Simulation summary

- scheelite-type yttrium orthovanadate (I4_1/a): r²SCAN (remark: doubtful) electron band mass 3.17 m_0
- tetragonal carbon diselenide (CSe2) (P4_2/mnm): mTASK (remark: doubtful) electron band mass 1.78 m_0
- Pb3Hg2S5 (I4/mmm): TASK electron band mass 0.22 m_0
- C4H10NO5Re (Pca21), at 2 GPa: r²SCAN (remark: doubtful) electron band mass 6.91 m_0
- InAsSSe2 (P3m1): rev-vdW-DF2 electron band mass 0.19 m_0
- BAl4P4As (R3m): GGA-PBEsol electron band mass 0.21 m_0
- rhombohedral GeBiSe3 (R-3): PBEsol+D3 electron band mass 0.12 m_0
- monoclinic B2SbAs (Cm), uniaxial [100] strain of +3%, laterally clamped: GLLB-SC electron band mass 0.29 m_0
- tetragonal carbon disulphide (CS2) (P4_2/mnm), at a pressure of 6 GPa: HLE16 electron band mass 1.42 m_0
- triclinic Sc2Si4O11 (P-1), uniaxial [100] strain of +1.6%, laterally clamped: rev-vdW-DF2 electron band mass 1.06 m_0
- monoclinic CuAgSc2S3Te (Cm): MS2 electron band mass 0.88 m_0
- cubic TiRuAl2 (F-43m), +1.5% (111) biaxial strain: r²SCAN electron band mass 0.40 m_0
- trigonal PbNi2Br6 (P-31m): optB88-vdW+U (remark: doubtful) electron band mass 2.06 m_0
- wolframite-type gallium tantalate (P2/c), +2% (010) biaxial strain: HSE electron band mass 0.85 m_0
- orthorhombic C2N2Te2 (P2_12_12_1), at a pressure of 1 GPa: r²SCAN+D3(BJ) electron band mass 1.57 m_0
- C20H20S2 (P-1): SCC-DFTB+LJ (tight binding) (remark: doubtful) electron band mass 7.31 m_0
- monoclinic C2H12Ga2N2 (P2_1/c), at a pressure of 1 GPa: r²SCAN+D3(BJ) (remark: doubtful) electron band mass 1.56 m_0
- rhombohedral LiLa2FeO6 (R-3), uniaxial [0001] strain of -0.75%: HISS (remark: not the ground state) electron band mass 1.52 m_0
- orthorhombic NaAgSe (Cmme): r²SCAN electron band mass 0.40 m_0
- CF-type monocalcium aluminate, at a pressure of 4 GPa: HSE electron band mass 0.80 m_0
- monoclinic LuTaSe4 (P2/c), [001]–[010] shear strain: +1.8%: GGA-PBEsol electron band mass 1.30 m_0
- monoclinic CdZrSi2O7 (C2), uniaxial [100] strain of -3%: LDA electron band mass 0.56 m_0
- orthorhombic strontium zirconium oxide (SrZrO3) (Cmcm), [100]–[001] shear strain: +5.4%: r²SCAN electron band mass 0.62 m_0
- rhombohedral Sb2S2Se (R-3m): LDA electron band mass 0.17 m_0
- tetragonal ordered Mg0.125Cd0.75Zn0.125S (P-42m): r²SCAN electron band mass 0.18 m_0
- orthorhombic Na2ZnSnSe4 (Fmm2): SOGGA electron band mass 0.24 m_0
- rhombohedral Sr2ZrPbO6 (R3): HSE electron band mass 0.48 m_0
- monoclinic Ga2Ge2O7 (C2/c): mBJ electron band mass 0.40 m_0
- CdI2-type ytterbium(II) iodide (P-3m1): HSE06+D3 (remark: doubtful: two programs disagree under rVV10) electron band mass 0.56 m_0
- tetragonal AgHg2GaTe4 (I-42m): HSE electron band mass 0.04 m_0
- KTaO3 (Pm-3m), +2% biaxial strain in the (110) plane: HSE electron band mass 0.42 m_0 [experimental value: unstrained KTaO3 (perovskite, Pm-3m): electron mass = 0.8 m_e (density-of-states, Seebeck coefficient)]
- Au2SnS2Se (Cmc21): BEEF-vdW (remark: doubtful: it relaxed to a cell whose proportions differ from the given one's by over 8%) electron band mass 0.62 m_0